Calculated properties

* layer of adsorbed CH3C on aluminum-terminated RuAl (100), simulation cell of 1.07 nm² in the surface plane: rev-vdW-DF2 work function (0.9 per nm²) 3.53 eV, mean Bader charge per adsorbate (0.9 per nm²) -1.70 e, work function (2.8 per nm²) 3.46 eV, mean Bader charge per adsorbate (2.8 per nm²) -1.75 e, work function (3.7 per nm²) 3.38 eV, mean Bader charge per adsorbate (3.7 per nm²) -1.71 e
* N2 adsorbed on the Si-terminated TiSi(210) surface (b < c < a): detailed balance with unit sticking on RPBE//rev-vdW-DF2 (remark: the same calculation in rev-vdW-DF2 missed its lab check on binding energies) log10 of the desorption rate constant in s⁻¹ (200 °C) 12.5, log10 of the desorption rate constant in s⁻¹ (300 °C) 12.9, log10 of the desorption rate constant in s⁻¹ (400 °C) 13.1
* polar orthorhombic (Pca21) Hf0.5Zr0.5O2 with Gd on 6.25% of the cation sites and compensating vacancies on 1.56% of the O sites, (001) film at +1% biaxial strain, one quasi-random Hf15Zr15Gd2O63 cell, uniform polarization reversal through the tetragonal structure: r2SCAN+rVV10 (remark: this method missed its lab check; the tetragonal structure is no minimum here, so the path may pass by others; real films switch at far lower fields) intrinsic coercive field from the path's steepest slope (forward) 10.5 MV/cm, intrinsic coercive field from the path's steepest slope (backward) 8.2 MV/cm
* detachment of CH2CHCH from surface-bound Co(CH2CHCH), with both CH2CHCH and Co staying adsorbed, on Co(0001): harmonic transition-state theory on optB88-vdW//rev-vdW-DF2 (remark: the same calculation in rev-vdW-DF2 missed its lab check on barriers; the saddle has no imaginary mode on a rigid slab) log10 of the forward rate constant in s⁻¹ (200 °C) 11.9, log10 of the forward rate constant in s⁻¹ (300 °C) 12.1, log10 of the forward rate constant in s⁻¹ (400 °C) 12.2, log10 of the backward rate constant in s⁻¹ (300 °C, per site at unit coverages) 11.5
* SiGe:C (F-43m, N_C = 2.2×10²⁰ cm⁻³, 0.926% of Si sites), ordered alloy, periodically repeated neutral dopants, lattice constants fixed at the undoped r2SCAN values, no SOC: TASK on r2SCAN geometries (remark: not checked against measurements) number of free carriers per dopant in the host's bands 0.00
* CH3CCCCH3 adsorbed on Mo(110): RPBE//rev-vdW-DF2 (remark: the same calculation in rev-vdW-DF2 missed its lab check) formation energy (against CH4(g) and H2(g)) 4.63 eV
* Si (Fd-3m), (001)[110] shear loading, all other σ_ij = 0: RPBE (remark: not checked against measurements) engineering shear strain at the peak stress 26.8 %
* reactant complex of the gas-phase ligand exchange NiCp2 + Al(CH3)3 → Ni(CH3)Cp + Al(CH3)2Cp, spin multiplicity 3: ωB97M-V//ωB97X-D3(BJ) (remark: not checked against measurements) enthalpy at 298 K relative to the separated reactants -19.0 kJ/mol
* amorphous SiO2 with 4.1 OH/nm², reaction MoOF4 → MoOF3* + F* at a full inhibitor layer of bis(dimethylamino)dimethylsilane (bound by SiMe2(NMe2)2 + H* → SiC4H12N* + C2H7N; 2.1 per nm²), lateral cell area: 1.45 nm²: optB88-vdW//r2SCAN+rVV10 (remark: not checked against measurements; a product has no bond to the surface, and might desorb; one patch of a glass that a learned potential made; the slab has a lower form) reaction energy (from the separated reactants to the adsorbed products) -0.78 eV
* low-density non-crystalline InGaZnO4 (mass density 5.53 g/cm³), O atom (neighbours Ga at 1.86 Å (which has 4 O), In at 2.20 Å (6 O), In at 2.22 Å (5 O), In at 2.29 Å (5 O)), undefected host, quenched structure no. 1, broadening width 1 eV, energies corrected to reproduce the experimental peak in ZnO: r2SCAN with half a core hole (remark: such values missed their lab check; a learned potential made the glass) onset of the O K-edge absorption (where the cross-section reaches 0.25 Mb) 531.81 eV, centroid of the O K-edge absorption (over 528 to 548 eV) 538.83 eV, peak energy of the O K-edge absorption (1st of 2 peaks) 533.7 eV, peak energy of the O K-edge absorption (2nd of 2 peaks) 540.3 eV
* F_O in amorphous In-Ga-Zn-O (In:Ga:Zn = 2:1:2), oxygen site, original nearest neighbors: Zn 1.98 Å, In 2.08 Å, In 2.09 Å: HISS (remark: a learned potential made the glass; not checked against measurements; one site in one model) reaction energy of filling the O vacancy (negative if favourable) (from ½F2, charge 0 when empty and +1 when filled, Fermi level at the conduction band minimum) -4.57 eV, reaction energy of filling the O vacancy (negative if favourable) (from ½F2, charge +2 when empty and +1 when filled, Fermi level at the conduction band minimum) -5.24 eV
* amorphous In-Ga mixed oxide with a molar In-to-Ga ratio of 1:2, O atom (bonded to 1 In and 2 Ga; 2.98 Å from the defect) at interstitial H (charge -1; as H on metal; nearest metals Ga at 1.5 Å, Ga at 2.2 Å, Ga at 2.8 Å, Ga at 3.1 Å and Ga at 3.7 Å): LAK on r2SCAN geometries (remark: such values missed their lab check; a learned potential made the glass; usually not the lowest form at this charge; includes a lasting rearrangement of the glass) quadrupole coupling C_Q of ¹⁷O 3.80 MHz